Simulation summary

Compound; Space group; Method; Largest lasting moment of a d shell in the paramagnet [μB]; Largest instantaneous moment of a d shell [μB]
YFeC; P4_2/mmc; PBEsol+DMFT; 1.335; 2.070